Calculated properties

Q: What does r2SCAN meta-GGA give for spinel magnesium gallium oxide?
A: The longitudinal wave speed cL in a polycrystal is 7.628 km/s, the aggregate shear-wave velocity VS is 4.085 km/s and the ΘD (elastic) is 622.3 K.

Task: estimate the r2SCAN meta-GGA result for InAl3AsSb3 (Cm).
Answer: longitudinal wave speed cL in a polycrystal 4.673 km/s, aggregate shear-wave velocity VS 2.651 km/s and ΘD (elastic) 285.6 K

Q: What does DFT (PBEsol) give for Hf2Te3Se5 (Pm)?
A: The longitudinal wave speed cL in a polycrystal is 3.138 km/s, the aggregate shear-wave velocity VS is 2.017 km/s and the ΘD (elastic) is 221.9 K.

Q: What does DFT (PBEsol) give for Co3NiCu3 (Imm2)?
A: The longitudinal wave speed cL in a polycrystal is 5.846 km/s, the aggregate shear-wave velocity VS is 3.064 km/s and the ΘD (elastic) is 461.9 K.